amorphous SiO2 with 4.1 OH per nm², ZrCl4 adsorbed on a full inhibitor layer of (dimethylamino)trimethylsilane (bound by SiMe3(NMe2) + H* → SiC3H9* + C2H7N; 2.8 per nm²), less one molecule per cell,, 1.45 nm² cell, gas at 10 Pa by transition-state theory on rev-vdW-DF2//r²SCAN+rVV10 (remark: not checked against measurements; one patch of a glass that a learned potential made; the slab has a lower form; with estimated vibrations) => log10 of the fractional coverage of physisorbed or chemisorbed intact molecules in equilibrium with the gas at 250 °C, not counting reactions -6.2
non-crystalline Al2O3 with 7.2 surface OH groups per square nanometer, bis(ethylcyclopentadienyl)ruthenium adsorbed on a full inhibitor layer of aniline (bound by aniline + OH* → C6H6N* + H2O; 4.5 per nm²), less one molecule per cell,, 1.11 nm² periodic slab, gas held at 10 Pa by transition-state theory on optB88-vdW//r²SCAN+rVV10 (remark: not checked against measurements; crowded by its periodic images; one patch of a glass that a learned potential made; the slab has a lower form; with estimated vibrations) => log10 of the fractional coverage of physisorbed or chemisorbed intact molecules in equilibrium with the gas at 250 °C, not counting reactions -5.9
amorphous Si3N4 with 4.3 NH2 and 4.3 NH per nm², Mo(CO)6 adsorbed on a full inhibitor layer of benzotriazole (bound by benzotriazole + NH2* → C6H4N3* + NH3; 3.4 per nm²), 1.16 nm² cell, gas at 10 Pa by transition-state theory on r²SCAN+rVV10 (remark: not checked against measurements; one patch of a glass that a learned potential made; the slab has a lower form; with estimated vibrations) => log10 of the fractional coverage of physisorbed or chemisorbed intact molecules in equilibrium with the gas at 250 °C, not counting reactions -7.2
non-crystalline HfO2 with 6.7 surface OH groups per square nanometer, (cyclopentadienyl)tris(dimethylamido)hafnium adsorbed on a full inhibitor layer of benzenethiol (bound by PhSH + OH* → C6H5S* + H2O; 4.2 per nm²), 1.19 nm² periodic slab, gas held at 10 Pa by transition-state theory on HSE06-D3(BJ)//r²SCAN+rVV10 (remark: not checked against measurements; one patch of a glass that a learned potential made; with estimated vibrations) => log10 of the fractional coverage of physisorbed or chemisorbed intact molecules in equilibrium with the gas at 250 °C, not counting reactions -7.6
(0001) surface of wurtzite CoO bearing 5.7 bridging OH groups per square nanometre, representing cobalt native oxide, MoO2Cl2 adsorbed, 1.40 nm² periodic slab, gas held at 10 Pa by transition-state theory on optB88-vdW//r²SCAN+rVV10 (remark: not checked against measurements; includes a rearrangement of the surface; this method nearly closes the oxide's gap) => log10 of the fractional coverage of physisorbed or chemisorbed intact molecules in equilibrium with the gas at 250 °C, not counting reactions 0.0
bare Mo(110), HfCl4 adsorbed on a full inhibitor layer of pyridine (bound by pyridine → C5H4N* + ½ H2; 4.6 per nm²), less one molecule per cell,, 1.54 nm² cell, gas at 10 Pa by transition-state theory on rev-vdW-DF2//r²SCAN+rVV10 (remark: not checked against measurements; the inhibitors move aside, over an unknown barrier; with estimated vibrations) => log10 of the fractional coverage of physisorbed or chemisorbed intact molecules in equilibrium with the gas at 250 °C, not counting reactions -2.5
bare Ru(0001), HfCl4 adsorbed on a full inhibitor layer of CF3COOH (bound by CF3COOH → C2O2F3* + ½ H2; 6.3 per nm²), 1.57 nm² cell, gas at 10 Pa by transition-state theory on optB88-vdW//r²SCAN+rVV10 (remark: not checked against measurements; with estimated vibrations) => log10 of the fractional coverage of physisorbed or chemisorbed intact molecules in equilibrium with the gas at 250 °C, not counting reactions -9.1
W(110) (clean surface), bis(cyclopentadienyl)dimethylhafnium adsorbed on a full inhibitor layer of acetylacetone (enol) (bound by Hacac → C5H7O2* + ½ H2; 2.7 per nm²), 1.48 nm² periodic slab, gas held at 10 Pa by transition-state theory on r²SCAN+rVV10 (remark: not checked against measurements; with estimated vibrations) => log10 of the fractional coverage of physisorbed or chemisorbed intact molecules in equilibrium with the gas at 250 °C, not counting reactions -8.2
non-crystalline TiO2 with 4.1 surface OH groups per square nanometer, bis(ethylcyclopentadienyl)ruthenium adsorbed on a full inhibitor layer of ethanol (bound by EtOH + OH* → C2H5O* + H2O; 4.1 per nm²), 1.46 nm² periodic slab, gas held at 10 Pa by transition-state theory on r²SCAN+rVV10 (remark: not checked against measurements; one patch of a glass that a learned potential made; with estimated vibrations) => log10 of the fractional coverage of physisorbed or chemisorbed intact molecules in equilibrium with the gas at 250 °C, not counting reactions -8.0
bare TiN(100), bis(tert-butylimido)bis(dimethylamido)molybdenum adsorbed on a full inhibitor layer of butanethiol (bound by BuSH → C4H9S* + ½ H2; 5.6 per nm²), 1.78 nm² cell, gas at 10 Pa by transition-state theory on optB88-vdW//r²SCAN+rVV10 (remark: not checked against measurements; the reference layer relaxed to a lower form; with estimated vibrations) => log10 of the fractional coverage of physisorbed or chemisorbed intact molecules in equilibrium with the gas at 250 °C, not counting reactions -8.8
Cu2O(100) with 5.6 bridging OH per nm² (a model of copper's native oxide), H2O adsorbed on a full inhibitor layer of bis(dimethylamino)dimethylsilane (bound by SiMe2(NMe2)2 + H* → SiC4H12N* + C2H7N; 1.4 per nm²), 1.43 nm² cell, gas at 10 Pa by transition-state theory on r²SCAN+rVV10 (remark: this method missed its lab check on layers' densities and losses) => log10 of the fractional coverage of physisorbed or chemisorbed intact molecules in equilibrium with the gas at 250 °C, not counting reactions -5.7
AlN(0001) with θ(NH2) = 0.75 and θ(NH3) = 0.25 per top-layer Al atom, MoCl5 adsorbed, 1.00 nm² periodic slab, gas held at 10 Pa by transition-state theory on r²SCAN+rVV10 (remark: not checked against measurements; includes a surface proton's move; the polar slab has an unscreened field) => log10 of the fractional coverage of physisorbed or chemisorbed intact molecules in equilibrium with the gas at 250 °C, not counting reactions -3.3
Co(0001), with a full layer of H in fcc hollows, aniline adsorbed, 0.84 nm² cell, gas at 10 Pa by transition-state theory on r²SCAN+rVV10 (remark: not checked against measurements) => log10 of the fractional coverage of physisorbed or chemisorbed intact molecules in equilibrium with the gas at 250 °C, not counting reactions -6.4
Cu(111) (clean surface), HfCl4 adsorbed on a full inhibitor layer of 3-hexyne (bound by hexyne → C6H9* + ½ H2; 2.7 per nm²), less one molecule per cell,, 1.48 nm² periodic slab, gas held at 10 Pa by transition-state theory on rev-vdW-DF2//r²SCAN+rVV10 (remark: not checked against measurements; with estimated vibrations) => log10 of the fractional coverage of physisorbed or chemisorbed intact molecules in equilibrium with the gas at 250 °C, not counting reactions -3.6
H/Ge(100)-(2×1) at one H per dimer atom, butanethiol adsorbed, 1.28 nm² periodic slab, gas held at 10 Pa by transition-state theory on ωB97M-V//r²SCAN+rVV10 (remark: not checked against measurements) => log10 of the fractional coverage of physisorbed or chemisorbed intact molecules in equilibrium with the gas at 250 °C, not counting reactions -8.5
H/Si(100)-(2×1) at one H per dimer atom, Mo(C6H6)2 adsorbed, 1.18 nm² periodic slab, gas held at 10 Pa by transition-state theory on HSE06-D3(BJ)//r²SCAN+rVV10 (remark: not checked against measurements; a structure isn't fully relaxed) => log10 of the fractional coverage of physisorbed or chemisorbed intact molecules in equilibrium with the gas at 250 °C, not counting reactions -6.4